Simulation summary

formula  space group  functional  compression modulus [GPa]  expt.
K2NaCuF6  Fm-3m  r²SCAN+U  53  -
HfRe  Pm-3m  r2SCAN  218  -
Ru2Sc7Te2  Imm2  r2SCAN  80  -
V5Ru2Os  I4/mmm  r²SCAN+rVV10  275  -
delafossite CoCuO2  -  r2SCAN  206  -
AlInZnS4  I-4  r²SCAN+rVV10  47  -
Nb6Sr3O11  P-3m1  r²SCAN+rVV10  158  -
RbGeB3O7  Pna21  r2SCAN  34  -
Sn5Pt3Nd2  Cmc21  r2SCAN  102  -
Ta2Zr3C5  C2/m  r2SCAN  272  -
SnGaAgS4  I-4  r²SCAN+rVV10  38  -
GaSr2GeP  P21/m  r²SCAN+rVV10  40  -
MgCd3S4  Pmn21  r²SCAN+rVV10  62  -
CoPrSb2  P4/nmm  r2SCAN  73  -
HgAl2Te4  I-4  r²SCAN+rVV10  34  -
CaCu(SeO3)2 (calcium copper selenite)  C2/c  r²SCAN+U  58  -
AlV3C2  P63/mmc  r2SCAN  211  -
scheelite-type barium tungstate  -  r2SCAN  63  bulk modulus = 57 GPa
Ti5Ni3Li4O16  P21  r²SCAN+U  130  -
RhTaP  Pnma  r2SCAN  259  -
ThOTe (thorium oxytelluride)  P4/nmm  r2SCAN  35  -
NiAuGe2  P-3m1  r2SCAN  128  -
Mn3O2F4  P42/mnm  r2SCAN  105  -
CoFeSi2  P21  r2SCAN  233  -
ZrAgCsTe3  Cmcm  r²SCAN+rVV10  29  -
MoNaCs2Br6  Fm-3m  r²SCAN+U+rVV10  23  -
La2PtGe  P21/m  r2SCAN  72  -
GaZr4Ge7  Pmm2  r2SCAN  117  -
ZnMg2O3  P-3m1  r2SCAN  175  -
Ti5Te4  I4/m  r2SCAN  41  -
Sr2GeTe2S2  P21/m  r²SCAN+rVV10  36  -
BiAl2P  I-42d  r²SCAN+rVV10  66  -